Simulation summary

| crystal | case | method | Wiberg index of the scissile Zn–Te bond to the leaving group | IAO charge on the central Zn atom [e] | IAO charge q(Te) of the leaving atom [e] | Wiberg bond index of the newly formed Zn–Br bond |
|---|---|---|---|---|---|---|
| ZnTe cluster model Zn(OH)(H2O)2-TeH in the intermediate state of its Zn–Te bond-breaking reaction with HBr in water | 3 further explicit waters, etchant at 1 mol/L, its parts already together, a path on which the metal first binds the new group; at this point: with the bond whole and a new group other than water on the metal | ωB97M-V/SMD//B3LYP-D4 | 0.40 | 1.37 | -0.64 | 0.24 |